{"compound": "Ge2Si11C", "space_group": "Imm2, orthorhombic", "system": "(100) biaxial strain, ε = +1.6%", "method": "MACE-MPA-0 (machine-learned potential)", "volume [A^3/atom]": 19.6}
{"compound": "Ba2H3Br", "space_group": "P-3m1", "method": "SevenNet-0 (machine-learned potential)", "ΔHf [eV/atom]": -1.06}
{"compound": "C20H16Br2", "space_group": "P-1, triclinic", "system": "(001) biaxial strain, ε = +0.75%", "method": "HSE06+D3", "conduction-band effective mass [m_0]": 1.78}
{"compound": "CuCr5Se8", "space_group": "F-43m, cubic", "method": "PBEsol+SOC", "calculated bandgap energy [eV]": 0.00}